First-principles data

| Formula | System | Method | Remark | Initial-state O 1s core-level binding energy shift relative to the O average in the defect-free film [eV] | ΔEB(O 1s, initial state) with respect to the same site in the defect-free cell [eV] |
|---|---|---|---|---|---|
| am-InGaZnO₄ | O atom (bonded to 1 In, 1 Ga and 2 Zn; 3.02 Å from the defect) at an O vacancy (charge 0; the missing O was bonded to 1 In and 3 Zn; nearest metals In at 1.6 Å, Zn at 1.8 Å, Zn at 2.2 Å, Zn at 2.6 Å and In at 3.2 Å) | DFT-r2SCAN | not checked against measurements; a learned potential made the glass; with the core hole its sign may differ | 0.16 | 0.15 |
| non-crystalline In–Ga–Zn oxide with [In]:[Ga]:[Zn] = 3:1:2 | O atom (bonded to 1 In, 1 Ga and 2 Zn; 3.16 Å from the defect) at an O vacancy holding one H (charge -1; as H on metal; the missing O was bonded to 2 In, 1 Ga and 1 Zn; nearest metals Ga at 1.9 Å, Zn at 1.9 Å, In at 2.1 Å, In at 2.3 Å and In at 3.7 Å) | DFT-r2SCAN | not checked against measurements; a learned potential made the glass; metals trap two of the electrons, and in HSE06 such forms are almost never as stable as charge +1; without the cell's charged background, about 0.2 eV higher per unit of positive charge; with the core hole its sign may differ | -0.34 | 0.03 |
| amorphous In-Ga-O with In:Ga = 3:1 | O atom (bonded to 4 In; 2.92 Å from the defect) (the higher in shift of 2 such) at an O vacancy holding two H (charge +2; as one H on metal and a hydroxyl; the missing O was bonded to 3 In; nearest metals In at 1.8 Å, In at 2.2 Å, In at 2.3 Å, In at 3.7 Å and In at 3.7 Å) | DFT-r2SCAN | not checked against measurements; a learned potential made the glass; without the cell's charged background, about 0.2 eV higher per unit of positive charge; with the core hole its sign may differ | 0.18 | 0.27 |
| non-crystalline In–Ga–Zn oxide with [In]:[Ga]:[Zn] = 1:3:2 | O atom (bonded to 3 In and 1 Ga; 3.72 Å from the defect) at an O vacancy holding two H (charge +2; as one H on metal and a hydroxyl; the missing O was bonded to 2 Ga and 1 Zn; nearest metals Ga at 1.7 Å, Zn at 1.9 Å, Ga at 2.5 Å, Ga at 3.1 Å and In at 3.5 Å) | DFT-r2SCAN | not checked against measurements; a learned potential made the glass; without the cell's charged background, about 0.2 eV higher per unit of positive charge; with the core hole its sign may differ | 0.14 | 0.41 |
| amorphous In-Ga-O with In:Ga = 1:1 | O atom (bonded to 2 In and 1 Ga; to 3 In and 1 Ga without the defect; 3.13 Å from the defect) at an O vacancy (charge 0; the missing O was bonded to 1 In and 2 Ga; nearest metals Ga at 1.4 Å, Ga at 1.6 Å, In at 2.6 Å, In at 3.8 Å and In at 3.9 Å) | DFT-r2SCAN | not checked against measurements; a learned potential made the glass; with the core hole its sign may differ | -0.23 | -0.34 |
| non-crystalline In–Ga–Zn oxide with [In]:[Ga]:[Zn] = 2:1:2 | O atom (bonded to 3 In and 1 Zn; 2.89 Å from the defect) at an O vacancy holding two H (charge 0; as two H on metals; the missing O was bonded to 2 In and 2 Zn; nearest metals In at 2.2 Å, In at 2.2 Å, Zn at 2.6 Å, Zn at 3.1 Å and In at 3.7 Å) | DFT-r2SCAN | not checked against measurements; a learned potential made the glass; with the core hole its sign may differ | -0.49 | -0.07 |
| amorphous In-Ga-O with In:Ga = 1:5 | O atom (bonded to 3 Ga; 3.74 Å from the defect) at interstitial H (charge -1; as a hydroxyl; nearest metals Ga at 2.6 Å, Ga at 2.6 Å, In at 2.8 Å, Ga at 3.1 Å and Ga at 3.1 Å) | DFT-r2SCAN | not checked against measurements; a learned potential made the glass; metals trap two of the electrons, and in HSE06 such forms are almost never as stable as charge +1; without the cell's charged background, about 0.2 eV higher per unit of positive charge; with the core hole its sign may differ | -0.15 | 0.12 |
| non-crystalline In–Ga–Zn oxide with [In]:[Ga]:[Zn] = 3:1:1 | O atom (bonded to 3 In; 3.01 Å from the defect) at an O vacancy holding two H (charge 0; as two H on metals; the missing O was bonded to 3 In; nearest metals In at 2.0 Å, In at 2.2 Å, In at 2.5 Å, Zn at 2.6 Å and In at 3.6 Å) | DFT-r2SCAN | not checked against measurements; a learned potential made the glass; with the core hole its sign may differ | -0.12 | 0.01 |